Si diffusion along the Σ5 (001) twist grain boundary in bcc W
functional: DFT (PBEsol)
remark: the same calculation in r2SCAN missed its lab check
Q along [310] (formation + migration): 2.55 eV
Q along [-130] (formation + migration): 2.55 eV
minimum activation energy over directions, referenced to bulk diffusion: -2.43 eV
lowest grain-boundary diffusion activation energy relative to bulk, including the segregation energy: -3.84 eV

Co diffusion along the coincidence interface of Cu(111) with N-terminated wurtzite AlN(000-1), 13:9 coincidence cell, rotation angle 13.9°, AlN strained by -2.2% and -2.2%
functional: DFT (PBEsol)
remark: the same calculation in r2SCAN missed its lab check; an idealized interface; may depend on the cell's width; the cell's two interfaces act on each other across the thin layer
Q along [-101] (formation + migration): 0.83 eV
Q along [1-21] (formation + migration): 0.83 eV
minimum activation energy over directions, referenced to bulk diffusion: -1.53 eV
lowest grain-boundary diffusion activation energy relative to bulk, including the segregation energy: -1.56 eV

boundary diffusion of Ti along the commensurate (coincidence) Cu(111)/3C-SiC(111) interface, Si termination, 13:9 coincidence cell, rotation angle 13.9°, SiC strained by -1.4% and -1.4%
functional: RPBE
remark: the same calculation in r2SCAN missed its lab check; an idealized interface
Q along [-101] (formation + migration): 2.04 eV
Q along [1-21] (formation + migration): 2.04 eV
minimum activation energy over directions, referenced to bulk diffusion: 0.42 eV
lowest grain-boundary diffusion activation energy relative to bulk, including the segregation energy: -0.46 eV

interfacial diffusion of Mg along the N-terminated Rh(111)–TiN(111) coincidence boundary, 16:13 coincidence cell, rotation angle 13.9°, TiN strained by -0.4% and -0.4%
functional: RPBE
remark: the same calculation in r2SCAN missed its lab check; an idealized interface
Q along [-101] (formation + migration): 2.03 eV
Q along [1-21] (formation + migration): 2.03 eV
minimum activation energy over directions, referenced to bulk diffusion: -1.28 eV
lowest grain-boundary diffusion activation energy relative to bulk, including the segregation energy: -2.33 eV